Formula & System & Theory & Remark & Result \\
\hline
Ca-segregated Mo(001)/TiN(001) coincidence interface & most open Mo site, solute density 1/0.79 nm⁻², coincidence cell 8:9, twist 45°, ε(TiN) = -0.7%, -0.7% & DFT (r2SCAN) & not checked against measurements; an idealized interface, with no sites tried inside the TiN & segregation energy from a substitutional site in bulk Mo (negative if bound) -2.53 eV \\
Al-substituted m-phase ZrO₂ (P21/c) with an Al cation fraction of 12.5% and a compensating O-vacancy fraction of 3.12% & epitaxial constraint: polar phase (001), biaxial strain -2%, orientation of lowest energy for this phase, 1 SQS, Zr₂₈Al₄O₆₂ & HSE06 on r²SCAN+rVV10 geometries & not checked against measurements & calculated band gap (counting any defect levels) 5.2 eV \\
hydroxylated m-ZrO₂(1̄11) at a bridging OH coverage of 4.5 nm⁻² & surface O atom (bonded to 2 Zr, and to Zr of the adsorbate; 0.4 Å below the adsorbate-free surface's top heavy atom) beside the adsorbed product of the step O-H* + O-Zr(NMe2)3* → (O)2Zr(NMe2)2* + HNMe2 (earlier: Zr(NMe2)4 binds at O-H and loses NMe2 as HNMe2), θ = 0.75 nm⁻² & PBEsol ΔSCF on r²SCAN+rVV10 geometries & its lab check passed, but had no case like this; the product may have lower forms & core-level O 1s binding energy (from the vacuum level of the adsorbate-free surface, calibrated to one measured line) 534.39 eV; core-level O 1s binding-energy shift (relative to the substrate's own line) -0.44 eV \\
monoclinic Ga₂O₃ & substitutional technetium impurity at the gallium site, charge +1, spin 3/2, on the Ga site with 6 O at a mean 2.00 Å, about Cs symmetry, nucleus: Ga with 4 O at 1.82 to 1.89 Å, 3.36 Å from the atom with the most spin & hybrid DFT (HSE06) & - & quadrupole coupling eQVzz/h of ⁶⁹Ga 19.7 MHz; field-gradient asymmetry η 0.09; net spin on the atom (in its Voronoi cell) 0.004 electrons; net s spin on the atom (in its PAW sphere) 0.002 electrons; net p spin on the atom (in its PAW sphere) 0.003 electrons; net d spin on the atom (in its PAW sphere) 0.001 electrons \\